First-principles data

1. WOCl4 adsorbed on Si(100)-(2×1), with one H on each dimer atom, coverage 0.85 per nm², intact: HSE06-D3//r2SCAN+rVV10 (remark: not checked against measurements; the gap nearly closes, so it's sensitive to the cell and method) binding energy to the surface (negative if bound) -0.93 eV